r2SCAN+rVV10 predicts that monolayer AgInP₂Se₆ in the CuInP₂S₆ structure (relaxed from a polar start, dipole down) (remark: not checked against measurements; it has no polar well) has a thickness between its outer atomic planes of 3.53 Å and an electrostatic potential step (vacuum above minus below) of -0.001 V.
PBEsol gives a foreign W atom on the (0001) crystal face of hexagonal Ru (No. 194) (non-reconstructed (011̄9) vicinal with terraces of mean width 10.5 Å bounded alternately by A and B steps, W dopant on Ru sites in the edge row of the close-packed A step (square-faceted riser), line density 1 per 8.1 Å of step) a height above the unrelaxed step edge of -0.17 Å, an offset from the unrelaxed step edge towards the lower terrace of -0.01 Å and a shortest W-Ru distance of 2.50 Å.
LAK on r2SCAN geometries gives an In atom (bonded to 6 O; 2.80 Å from the defect) at interstitial H (charge +1; as a hydroxyl; nearest metals Zn at 2.4 Å, Zn at 2.4 Å, Zn at 2.5 Å, In at 2.8 Å and Ga at 2.8 Å) in a-InGaZnO (In:Ga:Zn = 1:3:6) (remark: such values missed their lab check, which had only other elements; a learned potential made the glass; includes a lasting rearrangement of the glass) a quadrupole coupling C_Q of ¹¹⁵In of -78 MHz.
r2SCAN gives As on Ga's site near the interface of Al2O3 on cation-terminated In0.5Ga0.5As(001) (3.1 Å into the In0.5Ga0.5As from interface 1, the upper cation-terminated (001) face of In0.5Ga0.5As against Al2O3, at a site bonded to 4 As) (remark: one site in one model; one charge is only metastable; the same calculation in HSE06 missed its lab check) a transition level above valence band of In0.5Ga0.5As (+2/+1) of -0.02 eV.
r2SCAN gives Mn at a substitutional site (Mn(Zr)) in hexagonal Zr (No. 194) a magnetic moment of Mn of 4.05 μB, a relaxation volume of -7.8 Å³ and a shortest Mn-Zr distance of 3.13 Å.
r2SCAN ΔSCF on r2SCAN+rVV10 geometries gives a C atom (bonded to 3 H and Al; one of 3 alike) of intact adsorbed AlMe3 on AlN(101̄0) surface with every topmost Al capped by one OH and every topmost N by one H (at a coverage of 1.08/nm²) (remark: not checked against measurements; the surface is metastable, as it has a lower form) a core-level C 1s binding-energy shift (relative to C bonded to 3 H and Al in gaseous AlMe3) of -1.97 eV, an initial-state part of the C 1s shift (relative to C bonded to 3 H and Al in gaseous AlMe3) of -0.86 eV and a final-state (screening) part of the C 1s shift (relative to C bonded to 3 H and Al in gaseous AlMe3) of -1.11 eV.
DD-RSH-CAM predicts that an As dopant on a Mg site (As(Mg)) in cubic MgZn₃Se₄ (No. 215) (ordered phase of the alloy) has an emission width at 300 K (hole capture at charge 0) of 0.54 eV.
optB86b-vdW on r2SCAN geometries gives a Sc dopant on an Al site (Sc(Al)) in tetragonal Ru₂Al₃ (No. 139) (lowest-energy inequivalent site) (remark: not checked against measurements) a solution energy (against bulk Sc and bulk Al) of -0.07 eV.
r2SCAN on HSE06 geometries gives a defect pair of a Zr dopant on a Si site and a S dopant on an O site (Zr(Si)–S(O)) in low quartz (SiO₂) (charge +3, spin 1/2, about C1 symmetry, nucleus: S with 1 O at 1.58 Å and 1 Si at 2.34 Å, part of the defect and with the most spin) a net spin on the atom (in its Voronoi cell) of 0.703 electrons.
DD-PBE0 on HSE06 geometries predicts that Si on Hf's site next to interstitial H in HfSiO4 (I41/amd) (charge 0, spin 1/2, about C1 symmetry, nucleus: Si with 3 O at 1.68 to 1.74 Å, part of the defect and with the most spin) (remark: this charge is never the stable one) has a net spin on the atom (in its Voronoi cell) of 0.558 electrons.
r2SCAN with semicore states gives an O atom (bonded to 3 Ga at 1.83 to 1.89 Å) in Ga₂O₃ (amorphous) (pristine, quenched model 5) (remark: such values missed their lab check; a learned potential made the glass) a quadrupole coupling C_Q of ¹⁷O of 4.31 MHz.
r2SCAN on r2SCAN+rVV10 geometries predicts that intact adsorbed Ti(OMe)4 on bare Mo(110) surface (at a coverage of 0.89/nm²) has a work function with the adsorbate of 3.22 eV.
PBEsol on HSE06 geometries gives Ge on Al's site next to Zr on Al's site in alpha-Al2O3 (R-3c) (charge +1, spin 1/2, about C3 symmetry, nucleus: Zr with 6 O at 2.04 to 2.08 Å, part of the defect, 2.74 Å from the atom with the most spin) (remark: this charge is never the stable one; the isotropic part lacks core polarization) an axial ⁹¹Zr hyperfine coupling b (A∥ = a + 2b) of -2.14 MHz.
G0W0@ωB97X-D3(BJ)//ωB97X-D3(BJ) gives gaseous InH2(NH3) (name: amminedihydridoindium) (remark: not checked against measurements) a binding energy of occupied level 1 (counted from the highest, with levels of like energy grouped) of 6.6 eV, a binding energy of occupied level 2 (counted from the highest, with levels of like energy grouped) of 9.4 eV, a binding energy of occupied level 3 (counted from the highest, with levels of like energy grouped) of 10.0 eV, a binding energy of occupied level 4 (counted from the highest, with levels of like energy grouped) of 11.3 eV, a binding energy of occupied level 5 (counted from the highest, with levels of like energy grouped) of 11.7 eV and a binding energy of occupied level 6 (counted from the highest, with levels of like energy grouped) of 14.0 eV.
r2SCAN-D4//ωB97X-D3(BJ) predicts that the gas-phase dissociative electron attachment e⁻ + MnCp(CO)2(CNMe) → MnCp(CO)2⁻ + CNMe (CNMe: methyl isocyanide) (remark: not checked against measurements; the double hybrid and the other functionals disagree) has a thermochemical threshold energy at 0 K of 0.74 eV.
r2SCAN on r2SCAN+rVV10 geometries gives a slab model of the orthorhombic Pca21 HfO₂ (111) surface (free-standing, 5 cation layers) (polar axis [001], F-substituted surfaces, 2 O per 45 Å² on each face exchanged for 2 F apiece) (remark: not checked against measurements; includes the effect of the field from its faces' net charge) an excess energy per surface area (mean of both faces, relative to the crystal and free HF and H2O at 0 K) of -0.054 J/m² and an energy relative to the bulk monoclinic (P21/c) phase and free HF and H2O at 0 K of 46.6 meV per cation.
r2SCAN+rVV10 predicts that a C atom (in C8H25HfN4; bonded to 3 H and N; C-N 1.44 Å; one of 6 alike) of reacted Hf(NMe2)4 (turned into C8H25HfN4 (with H from the slab, on O)) on Si₀.₅Ge₀.₅(100) with all dimers as OH–Si–Ge–H, alternating in orientation along the row (at a coverage of 0.82/nm²) (remark: one random arrangement of the alloy; other products may be lower) has a shortest bond length C-H of 1.09 Å, a longest bond length C-H of 1.10 Å and a height above the adsorbate-free surface's top heavy atom of 4.2 Å.
r2SCAN+rVV10 gives antipolar o-ZrO₂ (Pbca) with 12.5% Tb cation substitution compensated by 3.12% vacancies on the O sublattice (cell and ions relaxed to zero stress, single Zr₂₈Tb₄O₆₂ SQS cell) an effective coordination number of Tb of 6.8, a mean bond length of Tb of 2.310 Å, an effective coordination number of Zr of 6.6, a mean bond length of Zr of 2.142 Å, an effective coordination number of O of 3.4 and a mean bond length of O of 2.154 Å.
LAK on r2SCAN geometries predicts that an O atom (bonded to 3 Ga; 3.25 Å from the defect) at interstitial H (charge -1; as a hydroxyl; nearest metals Ga at 2.4 Å, Ga at 2.5 Å, Ga at 2.6 Å, Ga at 3.0 Å and In at 3.1 Å) in amorphous In-Ga-Zn oxide (In:Ga:Zn = 1:4:1) (remark: such values missed their lab check; a learned potential made the glass; metals trap two of the electrons, and in HSE06 such forms are almost never as stable as charge +1) has a quadrupole coupling C_Q of ¹⁷O of 6.29 MHz.
r2SCAN gives an In atom (bonded to 5 O; 2.66 Å from the defect) at interstitial H (charge -1; as a hydroxyl; nearest metals In at 2.6 Å, In at 2.7 Å, In at 2.8 Å, In at 2.8 Å and In at 2.9 Å) in In₂O₃ (amorphous) (remark: not checked against measurements; a learned potential made the glass; metals trap two of the electrons, and in HSE06 such forms are almost never as stable as charge +1; includes a lasting rearrangement of the glass; without the cell's charged background, about 0.2 eV higher per unit of positive charge; with the core hole its sign may differ) an initial-state In 1s binding-energy shift (relative to its element's mean in the defect-free film) of 0.13 eV and an initial-state In 1s binding-energy shift (relative to the same atom without the defect) of 0.41 eV.
PW6B95-D3(BJ)//ωB97X-D3(BJ) predicts that the product complex (PC) for the ligand exchange AlF₃(g) + In(CH₃)₃(g) → Al(CH₃)F₂(g) + In(CH₃)₂F(g) (multiplicity: singlet) (remark: not checked against measurements) has an enthalpy at 298 K relative to the separated reactants of -179.2 kJ/mol.
B3LYP-D4/C-PCM gives the first transition state in the aqueous cleavage of the Si-Si bond of Si(OH)3-Si(SiH3)2GeH3 (a cluster model of SiGe) by OH⁻ (3 further explicit waters, etchant at 1 mol/L, associative path; at this point: Si-O forms and H transfer) a Si-Si distance (bond to the leaving group) of 2.342 Å, a magnitude of the imaginary frequency of 189 cm-1, a Si-O distance (forming bond) of 2.357 Å and an angle between the forming bond and the bond to the leaving group of 83 degrees.
PBE0-D3(BJ)//ωB97X-D3(BJ) gives the reactant complex of the gas-phase ligand exchange SiH3N(CH3)2 + In(CH3)3 → SiH2(CH3)(N(CH3)2) + InH(CH3)2 (multiplicity: singlet) (remark: not checked against measurements) an enthalpy at 298 K relative to the separated reactants of -55.7 kJ/mol.
BEEF-vdW on rev-vdW-DF2 geometries gives an ordered monolayer of the carboxylic acid C7HF5O2 (R-COOH → RCOO* + H*, R = pentafluorophenyl, H* on a surface anion) on pristine (101̄0) face of GaN (remark: this kind of calculation missed its lab check) a packing density with the lowest energy per molecule (out of 2.43, 3.04 and 4.06) of 3.04 molecules/nm².
PBEsol on r2SCAN geometries gives Hf substituting for Zr at the cation-centred (111) coherent twin boundary in cubic ZrN (No. 225) (remark: not checked against measurements) a segregation energy (on the site nearest the fault plane, negative if bound) of 0.076 eV and a segregation energy (on the lowest site near the fault, negative if bound) of -0.045 eV.
r2SCAN+rVV10 predicts that interfacial Sn in the Ru(0001)/two-layer graphene coincidence supercell (solute at the most open Ru position (substitutional), 0.82 nm² per solute, 13:16 matched surface cells, 13.9° in-plane twist, -1% and -1% strain on graphene) (remark: not checked against measurements; an idealized interface, with no sites tried inside the graphene) has a segregation energy from a substitutional site in bulk Ru (negative if bound) of -1.57 eV.
optB86b-vdW on r2SCAN geometries predicts that vacancy-mediated Bi diffusion in cubic Mo₃Al (No. 223) (substitutional on the Mo site, paired with V_Mo) (remark: not checked against measurements) has a solute-vacancy binding energy (positive if they attract) of 2.31 eV.
B3LYP-D4/C-PCM predicts that the first transition state of HF-mediated Si-N bond cleavage in Si(NH₂)(OH)₂-NHSiH₃ (silicon nitride cluster) with H₃PO₄ present, in water (3 further explicit waters, etchant at 1 mol/L, its parts already together, associative path; at this point: Si-O forms) has a Si-N distance (bond to the leaving group) of 1.703 Å, a magnitude of the imaginary frequency of 64 cm-1, a Si-O distance (forming bond) of 2.791 Å and an angle between the forming bond and the bond to the leaving group of 82 degrees.
DD-PBE0 on HSE06 geometries predicts that a defect pair of a W dopant on a Hf site and a Mg dopant on a Hf site (W(Hf)–Mg(Hf)) in HfZrO₄ (No. 7) (polar orthorhombic phase, Hf and Zr in alternate (001) planes, charge -2, spin 1, about C1 symmetry, nucleus: Zr with 7 O at 2.07 to 2.31 Å, 3.4 Å from the atom with the most spin) (remark: hardly checked against measurements for such a metal; the isotropic part is numerically unsure by about 3 MHz; the isotropic part lacks core polarization) has an isotropic ⁹¹Zr hyperfine coupling a of -5.83 MHz.
r2SCAN predicts that tetragonal NbAl₃ (No. 139) (D0₂₂ structure, equibiaxial tension in (001), normal direction relaxed) (remark: not checked against measurements) has an ideal biaxial strength (first peak of the true stress) of 23.5 GPa, an engineering biaxial strain at the peak stress of 14 % and a ratio of the ideal strength to the biaxial modulus of 0.067.
binary-encounter-Bethe (BEB) theory on G0W0 levels//ωB97X-D3(BJ) predicts that gaseous Mo(NtBu)Br2 (name: dibromo(tert-butylimido)molybdenum) (remark: not checked against measurements) has an electron-impact ionization rate coefficient (Maxwellian electrons, kT = 2 eV) of 9.2e-16 m³/s, an electron-impact ionization rate coefficient (Maxwellian electrons, kT = 3 eV) of 7e-15 m³/s, an electron-impact ionization rate coefficient (Maxwellian electrons, kT = 5 eV) of 4.3e-14 m³/s and an electron-impact ionization rate coefficient (Maxwellian electrons, kT = 10 eV) of 2.1e-13 m³/s.
HSE06 predicts that the N_O substitutional defect near the Al₂O₃/GaN(0001) interface (interface 1: amorphous Al₂O₃ on the (0001) Ga-terminated face of GaN, site 1.1 Å into the Al₂O₃, bonded to 2 Al + 1 Ga) (remark: one site in one model) has a net spin moment (charge state -1) of 0.00 μB, a length of the N atom's shortest bond, to Al (charge state -1) of 1.782 Å and an intrinsic atomic orbital (IAO) charge of the N atom (charge state -1) of -1.04 e.